HSE06 on r2SCAN geometries predicts that P-site-doped AlP (F-43m) with 7.6×10²⁰ Ge atoms per cm³ (3.12% of that sublattice) (neutral impurities periodically arranged on sites of -43m symmetry, undoped crystal's r2SCAN cell dimensions, no spin-orbit interaction) (remark: not checked against measurements; another form is close in energy, and other methods may prefer it; its carriers are neither clearly free nor bound; the valence band edge is ill-defined) has a calculated mean energy of the second-lowest minority-spin Ge p level in the gap (above the valence band edge) of 0.45 eV, a calculated bottom of the second-lowest minority-spin Ge p level in the gap (above the valence band edge) of 0.45 eV, a calculated top of the second-lowest minority-spin Ge p level in the gap (above the valence band edge) of 0.45 eV, a filling of the second-lowest minority-spin Ge p level in the gap of 50 % and a share on Ge of the second-lowest minority-spin Ge p level in the gap of 30 %.